Simulation summary

[MS-PBEl] TiS2 in P63/mmc: density of states within about 0.2 eV of the Fermi level = 0.188 states/eV per atom
[HSE12] orthorhombic chrome carbide in Cmcm: calculated band gap = 0.00 eV [expt.: Cr3C2 (Pnma): band gap 0 eV (metallic, no gap)]
[SevenNet-l3i5 (machine-learned potential)] trigonal Cs2YScTe4 in P-3m1: elastic constant C44 = 13.18 GPa, Poisson's ratio (Hill average) = 0.309, longitudinal speed of sound in a polycrystal = 2.988 km/s, transverse speed of sound in a polycrystal = 1.571 km/s, elastic Debye temperature = 154.5 K
[Stillinger-Weber (force field)] rhombohedral Hg2Cd3Te5 in R3m, (11-20) plane strained biaxially by +2%, remaining dimensions unchanged: energy relative to the unstrained cell = 8.039 meV/atom, mean in-plane stress, positive in tension = 1.837 GPa
[r2SCAN] InAl2 in P-3m1, -3% biaxial strain in the (0001) plane: volume = 18.9 Å³/atom
[HSE06] monoclinic Y2ScAlN4 in C2/m: calculated smallest direct gap = 2.339 eV
[SOGGA11] Co2NiCu3Sn2 in Pm, +0.5% uniaxial strain along [001]: density of states within about 0.2 eV of the Fermi level = 0.795 states/eV per atom, spin polarisation near the Fermi level = -33.37 %, largest spin moment on one atom = 0.849 μB
[PBEsol] Cu2HgSiS3Se in Cm: transverse speed of sound in a polycrystal = 2.254 km/s, elastic Debye temperature = 279.5 K
[rVV10] C10H14O4Pt in P-1 (remark: doubtful): electron effective mass = 2.79 m_e
[PBEsol] In4BNSb4 in R3m: density of states within about 0.2 eV of the Fermi level = 0.232 states/eV per atom
[PBEsol] MnFeCo3Ni3 in Amm2: formation energy = -0.01 eV/atom
[HSE06] IrSbSe in P21/c, on the lattice of IrSbTe: calculated smallest direct gap = 1.197 eV
[HSE06] Ti6C3N in C2, on the lattice of Zr6C3N: density of states within about 0.2 eV of the Fermi level = 0.468 states/eV per atom
[r2SCAN] orthorhombic W2RuAg in Pmm2, pressure: 4 GPa: volume = 15.1 Å³/atom
[SCAN+rVV10] trigonal ZrSnPtS6 in P-31c: hole mass (harmonic mean over directions) = 1.309 m_e
[LDA] tetragonal CsTlLi2Br4 in I-42m (remark: doubtful): electron effective mass = 0.54 m_e